First-principles data

formula & space group & case & method & remark & result \\
\hline
BaSrZrTiO6 & P42/m & V substituting for Zr, 1 in 4 & B3LYP & - & calculated gap between filled and empty levels 3.026 eV; net spin moment of the cell 1 μB; largest spin moment on one atom 0.757 μB \\
NaOH & Pbcm & neutral missing H atom (v$_\text{H}$), 24-atom simulation cell & PBE0@PBE & - & calculated gap between filled and empty levels 3.119 eV; net spin moment of the cell 1 μB; largest spin moment on one atom 0.461 μB \\
TiSnSe$_4$ & P3m1 & Bi substitutional on Ti (Bi$_\text{Ti}$), substitution level 1/4 & GGA-PBE & - & calculated gap between filled and empty levels 0.000 eV \\
SiGe$_7$ & P3m1 & - & GGA-PBE & - & calculated gap between filled and empty levels 0.061 eV \\
MgPb$_7$S$_8$ & P2/m & Ga substitutional on Pb (Ga$_\text{Pb}$) (site 3 of 5), 14.3% Ga-doped & rev-vdW-DF2 & - & calculated gap between filled and empty levels 0.000 eV \\
Zr$_3$S$_2$Se$_4$ & P-3m1 & N substitutional on S (N$_\text{S}$), substitution level 1/8 & GFN1-xTB (tight binding) & doubtful: it relaxed to a cell whose proportions differ from the given one's by over 8% & calculated gap between filled and empty levels 0.000 eV \\
LiSbTe$_2$ & P-42$_1$m & Se substitutional on Te (Se$_\text{Te}$), substitution level 1/16 & SCAN & - & calculated gap between filled and empty levels 0.000 eV \\
CaMgSi & Pnma & - & PBEsol+D3(BJ) & - & calculated gap between filled and empty levels 0.000 eV \\
In$_2$PAs & R3m & - & PBE+D3(BJ) & - & calculated gap between filled and empty levels 0.000 eV \\
beta-Ge3N4 & P63/m & Si substituting for Ge, 1 in 12 & GGA-PBEsol & - & calculated gap between filled and empty levels 2.324 eV \\
nevskite (BiSe) & - & neutral H interstitial defect (H$_\text{i}$), 36-atom simulation cell & PBE+D3(BJ) & - & calculated gap between filled and empty levels 0.000 eV \\
In3PAsSb & P3m1 & Cd substituting for In (next to 1 As and 3 Sb), 1 in 12 & HSE06+D3(BJ) & - & calculated gap between filled and empty levels 0.000 eV \\
rock-salt PbTe & - & Hg substitutional on Pb (Hg$_\text{Pb}$), substitution level 1/16 & r²SCAN & - & calculated gap between filled and empty levels 0.136 eV \\
In$_2$Al$_2$N$_3$P & Cm & - & RPBE & - & calculated gap between filled and empty levels 0.000 eV \\
MoSeTe & Pmma & Bi substitutional on Mo (Bi$_\text{Mo}$) (next to 2 Se and 4 Te), substitution level 1/8 & PBE+D3(BJ) & doubtful: the moment doesn't fit the electron count, so bands are partly filled on this k-mesh & calculated gap between filled and empty levels 0.000 eV \\
spinel CdCr$_2$Se$_4$ & Fd-3m & Ti substitutional on Cr (Ti$_\text{Cr}$), 25% Ti-doped & GGA-PBEsol & doubtful: the moment doesn't fit the electron count, so bands are partly filled on this k-mesh & calculated gap between filled and empty levels 0.000 eV \\
TaNb$_2$N$_3$ & R32 & at a (0001) biaxial strain of -1% & GGA-PBE & - & calculated gap between filled and empty levels 0.000 eV \\
Cd3SSeTe & P3m1 & - & LDA & - & calculated gap between filled and empty levels 0.000 eV \\
Ga$_4$SbAs$_3$ & P-43m & neutral antisite As on the Sb sublattice (As$_\text{Sb}$), 32-atom simulation cell & LDA & - & calculated gap between filled and empty levels 0.000 eV \\
SnGeBi$_4$Se$_8$ & - & atomically thin sheet & HSE03 & - & calculated gap between filled and empty levels 0.128 eV \\
SnBiSbSe$_4$ & R3m & neutral antisite Se on the Sb sublattice (Se$_\text{Sb}$), 28-atom simulation cell & rev-vdW-DF2 & - & calculated gap between filled and empty levels 0.000 eV \\
AgInCr$_2$O$_8$ & I-4 & neutral antisite Ag on the Cr sublattice (Ag$_\text{Cr}$) (site 2 of 2), 24-atom simulation cell & GGA-PBE & - & calculated gap between filled and empty levels 0.000 eV \\
Si$_2$CSn & R3m & - & GGA-PBE & - & calculated gap between filled and empty levels 0.000 eV \\
HfZrGe$_2$O$_8$ & I-4 & Ga substitutional on Ge (Ga$_\text{Ge}$) (site 2 of 2), 12.5% Ga-doped & PBE0 & - & calculated gap between filled and empty levels 0.000 eV; net spin moment of the cell 1 μB; largest spin moment on one atom 0.127 μB \\
CdHgSTe & P3m1 & vanadium substitutional on Cd, ε$_{biaxial}$ = +0.8%, strain plane (0001) in the ordered-cell basis, V doping level 25% & HSE & doubtful: the moment doesn't fit the electron count, so bands are partly filled on this k-mesh & calculated gap between filled and empty levels 0.000 eV; net spin moment of the cell 2.749 μB; largest spin moment on one atom 2.358 μB \\
half-Heusler ScPtSb & - & neutral antisite Pt on the Sc sublattice (Pt$_\text{Sc}$), 24-atom simulation cell & GGA-PBE & - & calculated gap between filled and empty levels 0.000 eV; calculated widest gap near the Fermi level 0.239 eV \\
Cd$_5$S$_2$SeTe$_2$ & Cm & Br substitutional on Te (Br$_\text{Te}$) (site 2 of 2), substitution level 1/6 & LDA & - & calculated gap between filled and empty levels 0.000 eV \\
Mg$_4$SnGe & P4/mmm & N substitutional on Ge (N$_\text{Ge}$), substitution level 1/4 & GGA-PBEsol & - & calculated gap between filled and empty levels 0.000 eV \\
BiSb$_3$Se$_6$ & R3m & P substitutional on Se (P$_\text{Se}$) (site 3 of 6), 4.17% P-doped & LDA & - & calculated gap between filled and empty levels 0.000 eV \\
HfSi$_2$N$_4$ & Pm & neutral missing N atom (v$_\text{N}$) (site 8 of 8), 28-atom simulation cell & LDA & - & calculated gap between filled and empty levels 0.000 eV \\
Ta$_4$As$_3$P & C2 & - & GGA-PBEsol & doubtful & calculated gap between filled and empty levels 0.147 eV \\
GaAl$_3$P$_3$As & Pmm2 & neutral antisite As on the P sublattice (As$_\text{P}$) (site 1 of 3), 32-atom simulation cell & HSE06@PBE & - & calculated gap between filled and empty levels 2.099 eV \\